First-principles data

Formula  Case  Method  Remark  log₁₀ of the equilibrium fractional surface coverage of the undissociated molecule at 250 °C, reactions excluded
a-HfO<sub>2</sub> (6.7 OH/nm²)  tetraisopropoxohafnium adsorbed on a full inhibitor layer of bis(dimethylamino)dimethylsilane (bound by SiMe2(NMe2)2 + H* → SiC4H12N* + C2H7N; 1.7 per nm²), less one molecule per cell,, 1.19 nm² cell, gas at 10 Pa  transition-state theory on optB88-vdW//r2SCAN+rVV10  not checked against measurements; crowded by its periodic images; one patch of a glass that a learned potential made; with estimated vibrations  -0.1